Simulation summary

According to r2SCAN+rVV10, a film of MgGeAs2(110) (I-42d) on AlInP2(100) (P-4m2) [zincblende (110)] has a work of separation of 1.81 J m⁻², a minimum interfacial distance of 2.37 Å and an interface dipole (ID) of -0.319 eV.
According to r2SCAN+rVV10, a film of Nb3Ge(111) (Pm-3n) on Cu2CdSiS4(010) (Pmn2_1) has a minimum interfacial distance of 2.43 Å and an interface dipole (ID) of -0.972 eV.